Simulation summary

## pyrite-type titania (Pa3̄)
SevenNet-0 (machine-learned potential) results
speed of sound (longitudinal, polycrystalline): 8.945 km/s
polycrystalline shear wave velocity: 4.661 km/s
elastic-constant Debye temperature TD: 728.5 K
observed: TiO2 (rutile, P42/mnm): longitudinal speed of sound 9.253 km/s (single crystal, 298 K, Hill average from single-crystal constants, ultrasonic pulse), transverse speed of sound 5.14 km/s (polycrystal, Hill average from single-crystal data), Debye temperature 726 K (derived from elastic constants)

## ordered Ta₀.₅Nb₀.₅W₂ (F4̄3m)
SevenNet-0 (machine-learned potential) results
speed of sound (longitudinal, polycrystalline): 4.481 km/s
polycrystalline shear wave velocity: 1.864 km/s
elastic-constant Debye temperature TD: 241.8 K